Calculated properties

oxygen vacancy with incorporated sulfur near the interface between amorphous HfO2 and the amorphous InGa3Zn2O8 beneath it, 0.7 angstroms inside the InGa3Zn2O8 (amorphous) from interface 1 by HSE (remark: one site in one model) -> net spin moment (charge state +1) 1 μB, length of the S atom's shortest bond, to Zn (charge state +1) 2.241 Å, intrinsic atomic orbital (IAO) charge of the S atom (charge state +1) -0.33 e, largest Hirshfeld spin of one atom, on S (charge state +1) 0.58 μB
interstitial H near the interface of amorphous ZrO2 on amorphous Al2O3, 2.7 Å into the amorphous Al2O3 from interface 1, bonded to 1 O at charge +1, bonded to 1 Al at charge -1 by HSE (remark: one site in one model) -> net spin moment (charge state -1) 0.00 μB, length of the H atom's shortest bond, to Al (charge state -1) 1.635 Å, intrinsic atomic orbital (IAO) charge of the H atom (charge state -1) -0.28 e